## GaB4N3P2 (space group R3m)
GFN1-xTB (tight binding) results
volume per atom: 9.6 Å3/atom

## MgPbS2 (space group I-42d)
PET-MAD-S 1.6 (machine-learned potential) results
volume per atom: 28.2 Å3/atom

## AgAs2AuEu2 (space group P-6m2), under uniaxial strain of +1% in the [1-100] direction
GGA-PBEsol results
volume per atom: 22.4 Å3/atom

## copper(I) hexafluoroantimonate (space group P-31c)
rev-vdW-DF2 results
volume per atom: 13.8 Å3/atom